NiCo₂FeB₄ [Pm], Ru dopant on a Fe site (RuFe), 1/4 substitution by DFT-PBEsol => density of states within about 0.4 eV of the Fermi level 0.375 states/eV per atom
CoFe₅ [P4/mmm] by SCAN+rVV10 => density of states within about 0.4 eV of the Fermi level 0.624 states/eV per atom, spin polarisation near the Fermi level -24.68 %, largest spin moment on one atom 2.723 μB